First-principles data

Al6 Ga1 N8 Sc1 (space group P3m1, #156) | WC (remark: doubtful: it includes the strain energy of another functional's geometry) | energy of formation: -1.55 eV per atom
Au1 Ca1 Pd1 (space group Imma, #74) | HSE06 (remark: doubtful: it includes the strain energy of another functional's geometry) | energy of formation: -0.76 eV per atom
Bi3 In5 S3 (space group Pmm2, #25) | r2SCAN | energy of formation: -0.29 eV per atom
ScAgLiAl (space group F-43m) | BEEF-vdW | energy of formation: -0.29 eV per atom
Ge3 Pb1 Si1 Sn1 (space group Cc, #9) | SevenNet-0 (machine-learned potential) | energy of formation: 0.15 eV per atom
P1 Pd1 Y1 (space group P-6m2, #187) | LAK | energy of formation: -1.24 eV per atom
Co1 Cu1 Ni1 Ti1 (space group F-43m, #216) | r2SCAN (remark: doubtful: a missing or small moment may come from starting with too little spin, or none) | energy of formation: -0.03 eV per atom
As1 K3 S4 (space group I-42m, #121) | PBEsol | energy of formation: -0.77 eV per atom